Calculated properties

[PW91] ordered Hf0.5Ti0.5Ge (Pmma): density of states N(E) averaged over approximately EF ± 0.2 eV = 0.488 states/eV per atom
[PBEsol] ordered Ta0.5Nb0.5N (P-6m2), under +3.6% shear between [1-100] and [0001]: density of states N(E) averaged over approximately EF ± 0.2 eV = 0.195 states/eV per atom, mean Fermi speed = 4.557 10⁵ m/s, strain-induced change in total energy = 9.286 meV/atom, τ = 7.912 GPa
[PBEsol] ordered PbCdSe0.5Te1.5 (Pmmm) (remark: doubtful): density of states N(E) averaged over approximately EF ± 0.2 eV = 0.213 states/eV per atom
[r2SCAN+D3(BJ)] VPtSSe3 (P3m1): density of states N(E) averaged over approximately EF ± 0.2 eV = 0.447 states/eV per atom, spin polarization near the Fermi level = 74.08 %, highest spin moment of any atom = 1.444 μ_B